O3ScY [R3c, #161], -1.5% axial strain in the [0001] direction | mBJ | hole effective mass m_h* harmonically averaged over directions 2.071 m₀
HfO6SnSr2 [Fm-3m, #225], at p = 2 GPa | optB88-vdW | hole effective mass m_h* harmonically averaged over directions 1.214 m₀
GaInO6Y2 [P-6m2, #187], +2% axial strain in the [11-20] direction | DFT (r2SCAN) | hole effective mass m_h* harmonically averaged over directions 1.209 m₀ | ΔE vs. the undeformed cell 2.513 meV per atom | longitudinal stress in uniaxial tension (+) or compression (−) 3.011 GPa
Cd3O10S3 [P2_1, #4] | DFT (PBEsol) (remark: doubtful) | hole effective mass m_h* harmonically averaged over directions 4.481 m₀
Al4As2PSb [Pmm2, #25], +3% (001) biaxial strain | DFT (r2SCAN) (remark: doubtful) | hole effective mass m_h* harmonically averaged over directions 0.409 m₀
Cd2Cl3Hg2I5 [Pmm2, #25], +2% (001) biaxial strain | PBE+D3(BJ) | hole effective mass m_h* harmonically averaged over directions 0.848 m₀ | ΔE vs. the undeformed cell 1.300 meV per atom | mean in-plane normal stress in the tension-positive convention 0.287 GPa
cristobalite-type BPO4 [I-4], +1% uniaxial strain along [100], other dimensions held | DFT (PBE) (remark: doubtful) | hole effective mass m_h* harmonically averaged over directions 3.856 m₀
CdMgO4Zn2 [Amm2, #38], -0.75% axial strain in the [010] direction | r2SCAN+D3(BJ) | hole effective mass m_h* harmonically averaged over directions 0.682 m₀ | ΔE vs. the undeformed cell 0.250 meV per atom | longitudinal stress in uniaxial tension (+) or compression (−) -0.721 GPa